{"formula": "atomic Cl adsorbed on α-cristobalite SiO2(101) with 4.9 NH2 per nm²", "case": "coverage 0.61 per nm²", "xc": "r²SCAN+rVV10", "remark": "the surface is metastable, as it has a lower form", "shortest bond from adsorbate Cl to surface N [Å]": 2.46}